Computed values

SOCl$_2$ adsorbate on the clean (0001) surface of cobalt, coverage 1.19 per nm², reacted: split into S (on Co), O (on Co) and 2 × Cl (on Co), 1 S-O and 2 S-Cl bonds opened
functional: r2SCAN+rVV10
shortest bond length between an Cl atom of the adsorbate and an Co atom of the surface: 2.31 Å
shortest bond length between an S atom of the adsorbate and an Co atom of the surface: 2.18 Å
shortest bond length between an O atom of the adsorbate and an Co atom of the surface: 1.85 Å